CsLiAc2O4 in Cmcm by HSE06 => calculated min. direct gap 4.49 eV, calculated energy gap including spin-orbit interaction 4.14 eV, calculated spin-orbit-corrected direct band-gap energy 4.30 eV
Ga6Ir4La in P-6m2 by r2SCAN => average volume per atom 16.8 Å^3/atom
RuNiHfSc in F-43m by r2SCAN => ratio of absorption cross-section to particle volume for a small sphere suspended in water at wavelengths of 400 to 700 nm 15 μm²/μm³, ratio of absorption cross-section to particle volume for a small sphere suspended in water at wavelengths of 700 to 1350 nm 7.4 μm²/μm³
Ba2ZnTaO6 in Fm-3m by HSE06 => calculated single-spin-channel band gap 6.10 eV
ordered Mg0.25Zn0.75Te in I-42m by r2SCAN+rVV10 => average Bader charge of Mg 1.60 e, average Bader charge of Zn 0.61 e, average Bader charge of Te -0.85 e
aluminum antimonate in Pnc2 by r2SCAN => B/G 1.75, vl 8.18 km s⁻¹, sound velocity vT (shear mode) 4.66 km s⁻¹, Debye sound velocity vD 5.18 km s⁻¹, θ_Debye 714 K, minimum lattice thermal conductivity 2.1 W/mK
VP2O7 in C2/c by r2SCAN+U => elastic modulus c44 39.8 GPa, elastic modulus c55 48.6 GPa, elastic modulus c66 36.4 GPa, elastic modulus c15 8.2 GPa, elastic modulus c25 22.4 GPa, elastic modulus c35 15.9 GPa
cubic double perovskite TaScSr2O6 by HSE06 => calculated energy gap 4.78 eV
CoLa5 in C2/m by r2SCAN => shortest La–Co bond length 2.69 angstrom, nearest-neighbour La–La distance 3.48 angstrom
KCO in I4/mmm by r2SCAN (remark: elastically unstable) => mass density 2.30 g/cm³
PdLiNa2F6 in P2_1/c by r2SCAN => average Bader charge of Na 0.91 e, average Bader charge of Li 0.92 e, average Bader charge of Pd 1.58 e, average Bader charge of F -0.72 e
SnK2TeO6 in R3 by r2SCAN => average atomic basin volume of potassium from Bader analysis 18.8 Å³, average atomic basin volume of tin from Bader analysis 10.5 Å³, average atomic basin volume of tellurium from Bader analysis 8.9 Å³, average atomic basin volume of oxygen from Bader analysis 16.1 Å³